Computed values

formula; system; theory; remark; result
amorphous-phase Ga2O3; "O atom (bonded to 3 Ga; 2.07 Å from the defect) at an O vacancy (charge +2; the missing O was bonded to 3 Ga; nearest metals Ga at 1.7 Å, Ga at 2.0 Å, Ga at 2.8 Å, Ga at 3.3 Å and Ga at 3.3 Å)"; r²SCAN; "such values missed their lab check; a learned potential made the glass; includes a lasting rearrangement of the glass"; "¹⁷O QCC (C_Q) 6.32 MHz; asymmetry parameter of the nuclear quadrupole interaction 0.54"
amorphous In-Ga oxide (In:Ga = 2:1); "O atom (bonded to 3 In; 3.79 Å from the defect) at interstitial H (charge -1; as H on metal; nearest metals Ga at 1.7 Å, In at 1.9 Å, In at 2.9 Å, In at 3.2 Å and Ga at 3.6 Å)"; LAK on r2SCAN geometries; "such values missed their lab check; a learned potential made the glass; usually not the lowest form at this charge"; ¹⁷O QCC (C_Q) 5.28 MHz
amorphous GaZnO_x (Ga/Zn = 5/1); O atom (bonded to 3 Ga at 1.87 to 1.92 Å), defect-free, melt-quenched sample 6; HSE06 on r2SCAN geometries; "such values missed their lab check; a learned potential made the glass"; ¹⁷O QCC (C_Q) 6.34 MHz
amorphous InZnO_x (In/Zn = 5/1); "O atom (bonded to 4 In; 3.09 Å from the defect) at an O vacancy (charge 0; the missing O was bonded to 1 In and 2 Zn; nearest metals Zn at 1.6 Å, Zn at 1.6 Å, In at 1.8 Å, In at 3.1 Å and In at 3.6 Å)"; LAK on r2SCAN geometries; "such values missed their lab check; a learned potential made the glass"; ¹⁷O QCC (C_Q) 3.29 MHz
amorphous GaZnO_x (Ga/Zn = 2/1); O atom (bonded to 3 Ga at 1.81 to 1.92 Å), defect-free, melt-quenched sample 7; HSE06 on r2SCAN geometries; "such values missed their lab check; a learned potential made the glass"; ¹⁷O QCC (C_Q) 5.46 MHz
amorphous InGaO_x (In/Ga = 3/1); "O atom (neighbours Ga at 1.85 Å (which has 4 O), In at 2.16 Å (5 O), In at 2.24 Å (3 O); 3.08 Å from the defect) at an O vacancy (charge 0; the missing O was bonded to 3 In; nearest metals In at 1.6 Å, In at 2.2 Å, In at 2.6 Å, In at 2.8 Å and Ga at 3.0 Å)"; LAK on r2SCAN geometries; "such values missed their lab check; a learned potential made the glass"; "¹⁷O QCC (C_Q) 3.00 MHz; asymmetry parameter of the nuclear quadrupole interaction 0.40"
amorphous In-Ga-Zn oxide (In:Ga:Zn = 5:1:3); O atom (bonded to 2 In and 1 Ga at 1.83 to 2.18 Å), defect-free, quenched sample 5; HSE06 on r2SCAN geometries; "such values missed their lab check; a learned potential made the glass"; ¹⁷O QCC (C_Q) 5.67 MHz
a-InGaZnO (In:Ga:Zn = 2:3:1); "O atom (bonded to 1 In, 2 Ga and 1 Zn; 3.35 Å from the defect) at interstitial H (charge +1; as a hydroxyl; nearest metals Ga at 2.4 Å, Ga at 2.5 Å, In at 2.7 Å, Ga at 2.9 Å and Ga at 3.0 Å)"; r²SCAN; "such values missed their lab check; a learned potential made the glass"; "¹⁷O QCC (C_Q) 2.17 MHz; asymmetry parameter of the nuclear quadrupole interaction 0.80"
amorphous-phase In2O3; "O atom (bonded to 3 In; 2.87 Å from the defect) at two interstitial H from a split H2 (charge 0; as one H on metal and a hydroxyl; the metals nearest to either H are In at 1.9 Å, In at 2.1 Å, In at 2.6 Å, In at 2.6 Å and In at 3.1 Å)"; LAK on r2SCAN geometries; "such values missed their lab check; a learned potential made the glass; includes a lasting rearrangement of the glass"; ¹⁷O QCC (C_Q) 4.98 MHz
amorphous InGaO_x (In/Ga = 1/1); "O atom (bonded to 2 In and 2 Ga; 2.84 Å from the defect) at an O vacancy (charge 0; the missing O was bonded to 1 In and 2 Ga; nearest metals In at 1.5 Å, Ga at 1.8 Å, Ga at 2.5 Å, Ga at 3.0 Å and Ga at 3.6 Å)"; HSE06 on r2SCAN geometries; "such values missed their lab check; a learned potential made the glass"; ¹⁷O QCC (C_Q) 2.82 MHz
amorphous GaZnO_x (Ga/Zn = 1/1); "O atom (bonded to 2 Ga and 1 Zn; 2.79 Å from the defect) (the lower in coupling of 2 such) at an O vacancy with one H 3.9 Å away (charge -1; as H on metal; the missing O was bonded to 3 Ga; the metals nearest to the vacant site are Ga at 1.3 Å, Ga at 1.5 Å, Zn at 1.8 Å, Zn at 3.2 Å and Zn at 3.3 Å)"; r²SCAN; "such values missed their lab check; a learned potential made the glass; metals trap two of the electrons"; "¹⁷O QCC (C_Q) 4.83 MHz; asymmetry parameter of the nuclear quadrupole interaction 0.43"
a-InGaZnO (In:Ga:Zn = 3:1:2); "O atom (bonded to 1 In, 1 Ga and 1 Zn; to 1 In, 1 Ga and 2 Zn without the defect; 3.14 Å from the defect) at interstitial H (charge +1; as a hydroxyl; nearest metals Zn at 2.4 Å, Zn at 2.5 Å, Zn at 2.7 Å, Zn at 2.8 Å and Ga at 3.1 Å)"; HSE06 on r2SCAN geometries; "such values missed their lab check; a learned potential made the glass"; ¹⁷O QCC (C_Q) 5.26 MHz
a-InGaZnO (In:Ga:Zn = 4:1:1); "O atom (bonded to 2 In and 1 Ga; to 3 In and 1 Ga without the defect; 3.41 Å from the defect) at an O vacancy (charge +2; the missing O was bonded to 3 In and 2 Zn; nearest metals In at 2.3 Å, Zn at 2.5 Å, In at 2.5 Å, Zn at 2.5 Å and In at 2.6 Å)"; r²SCAN; "such values missed their lab check; a learned potential made the glass; includes a lasting rearrangement of the glass"; "¹⁷O QCC (C_Q) -3.17 MHz; asymmetry parameter of the nuclear quadrupole interaction 0.73"
amorphous InZnO_x (In/Zn = 1/2); "O atom (bonded to 1 In and 3 Zn; 3.69 Å from the defect) at an O vacancy with one H 2.9 Å away (charge -1; as H on metal; the missing O was bonded to 4 Zn; the metals nearest to the vacant site are Zn at 1.5 Å, Zn at 1.6 Å, Zn at 1.8 Å, Zn at 2.3 Å and Zn at 3.2 Å)"; HSE06 on r2SCAN geometries; "such values missed their lab check; a learned potential made the glass; it may ionize in a larger cell; metals trap two of the electrons, and in HSE06 such forms are almost never as stable as charge +1"; ¹⁷O QCC (C_Q) -1.40 MHz
amorphous In-Ga-Zn oxide (In:Ga:Zn = 1:4:1); "O atom (bonded to 1 In and 2 Ga; 3.55 Å from the defect) at an O vacancy with one H 2.6 Å away (charge -1; as H on metal; the missing O was bonded to 1 In and 2 Ga; the metals nearest to the vacant site are Ga at 1.4 Å, In at 1.9 Å, Ga at 2.1 Å, Zn at 3.1 Å and Ga at 3.4 Å)"; LAK on r2SCAN geometries; "such values missed their lab check; a learned potential made the glass; metals trap two of the electrons, and in HSE06 such forms are almost never as stable as charge +1"; ¹⁷O QCC (C_Q) 5.08 MHz
amorphous InGaZnO4 quenched at 3 K/ps; "O atom (bonded to 1 In, 1 Ga and 2 Zn; 3.75 Å from the defect) at interstitial H (charge -1; as H on metal; nearest metals In at 1.8 Å, Zn at 2.5 Å, Ga at 2.9 Å, In at 3.1 Å and Ga at 3.1 Å)"; HSE06 on r2SCAN geometries; "such values missed their lab check; a learned potential made the glass; usually not the lowest form at this charge; includes a lasting rearrangement of the glass; the sign means little, as η is near 1"; ¹⁷O QCC (C_Q) -3.35 MHz
a-InGaZnO (In:Ga:Zn = 1:2:1); "O atom (bonded to 1 In and 2 Ga; 2.74 Å from the defect) at an O vacancy with one H 2.3 Å away (charge -1; as H on metal; the missing O was bonded to 1 In, 2 Ga and 1 Zn; the metals nearest to the vacant site are Ga at 1.6 Å, In at 1.7 Å, Ga at 2.5 Å, Zn at 2.6 Å and In at 3.7 Å)"; LAK on r2SCAN geometries; "such values missed their lab check; a learned potential made the glass; metals trap two of the electrons, and in HSE06 such forms are almost never as stable as charge +1"; ¹⁷O QCC (C_Q) 4.50 MHz
amorphous InGaO_x (In/Ga = 1/5); "O atom (bonded to 3 Ga; 2.77 Å from the defect) at an O vacancy holding two H (charge +2; as one H on metal and a hydroxyl; the missing O was bonded to 1 In and 2 Ga; nearest metals Ga at 1.8 Å, Ga at 1.9 Å, In at 2.5 Å, Ga at 3.2 Å and Ga at 3.6 Å)"; LAK on r2SCAN geometries; "such values missed their lab check; a learned potential made the glass"; ¹⁷O QCC (C_Q) 5.25 MHz
amorphous In-Ga-Zn oxide (In:Ga:Zn = 1:1:4); "O atom (bonded to 2 In and 2 Zn; 3.08 Å from the defect) at an O vacancy holding two H (charge +2; as one H on metal and a hydroxyl; the missing O was bonded to 1 In, 1 Ga and 2 Zn; nearest metals Ga at 1.9 Å, Zn at 2.0 Å, In at 2.6 Å, Ga at 3.3 Å and Zn at 3.5 Å)"; HSE06 on r2SCAN geometries; "such values missed their lab check; a learned potential made the glass; the structure isn't a minimum in HSE06; the sign means little, as η is near 1"; ¹⁷O QCC (C_Q) 2.48 MHz
a-InGaZnO (In:Ga:Zn = 2:1:3); "O atom (bonded to 1 In and 3 Zn; 3.34 Å from the defect) at an O vacancy (charge 0; the missing O was bonded to 1 In and 3 Zn; nearest metals In at 1.4 Å, Zn at 1.9 Å, Zn at 2.0 Å, Zn at 2.2 Å and Zn at 3.2 Å)"; r²SCAN; "such values missed their lab check; a learned potential made the glass; the sign means little, as η is near 1"; "¹⁷O QCC (C_Q) 0.89 MHz; asymmetry parameter of the nuclear quadrupole interaction 0.95"
amorphous InGaO_x (In/Ga = 1/2); "O atom (bonded to 1 In and 2 Ga; 2.91 Å from the defect) at an O vacancy (charge +2; the missing O was bonded to 3 Ga; nearest metals Ga at 1.9 Å, Ga at 2.2 Å, Ga at 2.6 Å, In at 2.8 Å and Ga at 3.1 Å)"; LAK on r2SCAN geometries; "such values missed their lab check; a learned potential made the glass; includes a lasting rearrangement of the glass; the sign means little, as η is near 1"; ¹⁷O QCC (C_Q) -3.81 MHz
a-InGaZnO (In:Ga:Zn = 2:1:2); "O atom (bonded to 1 In, 1 Ga and 1 Zn; 3.41 Å from the defect) at an O vacancy with one H 2.2 Å away (charge -1; as H on metal; the missing O was bonded to 1 In and 3 Zn; the metals nearest to the vacant site are Zn at 1.5 Å, In at 1.9 Å, Zn at 2.4 Å, Zn at 2.5 Å and Zn at 3.7 Å)"; HSE06 on r2SCAN geometries; "such values missed their lab check; a learned potential made the glass; metals trap two of the electrons, and in HSE06 such forms are almost never as stable as charge +1"; ¹⁷O QCC (C_Q) 5.28 MHz
a-InGaZnO (In:Ga:Zn = 1:3:6); O atom (bonded to 1 Ga and 2 Zn at 1.82 to 1.94 Å), defect-free, melt-quenched sample 7; r²SCAN; "such values missed their lab check; a learned potential made the glass; the sign means little, as η is near 1"; "¹⁷O QCC (C_Q) -3.05 MHz; asymmetry parameter of the nuclear quadrupole interaction 0.95"
amorphous GaZnO_x (Ga/Zn = 1/2); "O atom (bonded to 1 Ga and 3 Zn; 2.82 Å from the defect) (the lower in coupling of 2 such) at an O vacancy (charge 0; the missing O was bonded to 4 Zn; nearest metals Zn at 1.5 Å, Zn at 1.6 Å, Zn at 1.9 Å, Zn at 2.2 Å and Zn at 3.1 Å)"; HSE06 on r2SCAN geometries; "such values missed their lab check; a learned potential made the glass"; ¹⁷O QCC (C_Q) -3.43 MHz
amorphous InZnO_x (In/Zn = 2/1); "O atom (bonded to 4 In; 3.13 Å from the defect) at an O vacancy holding two H (charge +2; as one H on metal and a hydroxyl; the missing O was bonded to 4 In; nearest metals In at 1.9 Å, In at 2.4 Å, In at 2.5 Å, In at 2.9 Å and Zn at 3.5 Å)"; HSE06 on r2SCAN geometries; "such values missed their lab check; a learned potential made the glass; the sign means little, as η is near 1"; ¹⁷O QCC (C_Q) 2.64 MHz
amorphous GaZnO_x (Ga/Zn = 1/5); O atom (bonded to 4 Zn at 1.92 to 2.12 Å), defect-free, melt-quenched sample 3; HSE06 on r2SCAN geometries; "such values missed their lab check; a learned potential made the glass"; ¹⁷O QCC (C_Q) 3.80 MHz
a-InGaZnO (In:Ga:Zn = 3:2:1); "O atom (neighbours In at 2.02 Å (which has 4 O), In at 2.09 Å (5 O), In at 2.16 Å (5 O); 2.61 Å from the defect) at an O vacancy (charge 0; the missing O was bonded to 1 In, 1 Ga and 1 Zn; nearest metals Zn at 1.6 Å, Ga at 1.6 Å, In at 2.2 Å, Ga at 3.2 Å and Ga at 3.7 Å)"; HSE06 on r2SCAN geometries; "such values missed their lab check; a learned potential made the glass"; "¹⁷O QCC (C_Q) 5.23 MHz; asymmetry parameter of the nuclear quadrupole interaction 0.41"
a-InGaZnO (In:Ga:Zn = 10:1:1); O atom (bonded to 2 In, 1 Ga and 1 Zn at 1.84 to 2.27 Å), defect-free, melt-quenched sample 5; r²SCAN; "such values missed their lab check; a learned potential made the glass"; "¹⁷O QCC (C_Q) -3.60 MHz; asymmetry parameter of the nuclear quadrupole interaction 0.59"
amorphous InZnO_x (In/Zn = 1/1); "O atom (bonded to 2 In and 2 Zn; 3.35 Å from the defect) (the lower in coupling of 2 such) at an O vacancy (charge 0; the missing O was bonded to 1 In and 2 Zn; nearest metals Zn at 1.7 Å, In at 1.8 Å, Zn at 2.3 Å, Zn at 3.4 Å and Zn at 3.5 Å)"; LAK on r2SCAN geometries; "such values missed their lab check; a learned potential made the glass; the structure isn't a minimum in HSE06"; ¹⁷O QCC (C_Q) -1.09 MHz
amorphous InZnO_x (In/Zn = 1/3); "O atom (bonded to 2 In and 2 Zn; 3.15 Å from the defect) at an O vacancy (charge +2; the missing O was bonded to 1 In and 3 Zn; nearest metals Zn at 2.3 Å, Zn at 2.3 Å, Zn at 2.5 Å, In at 2.5 Å and Zn at 3.1 Å)"; r²SCAN; "such values missed their lab check; a learned potential made the glass; includes a lasting rearrangement of the glass"; "¹⁷O QCC (C_Q) 1.63 MHz; asymmetry parameter of the nuclear quadrupole interaction 0.83"
a-InGaZnO (In:Ga:Zn = 3:1:1); "O atom (bonded to 1 In and 2 Zn; 3.73 Å from the defect) at interstitial H (charge +1; as a hydroxyl; nearest metals Zn at 2.4 Å, Zn at 2.4 Å, In at 2.7 Å, In at 2.9 Å and Ga at 3.0 Å)"; HSE06 on r2SCAN geometries; "such values missed their lab check; a learned potential made the glass"; ¹⁷O QCC (C_Q) 5.67 MHz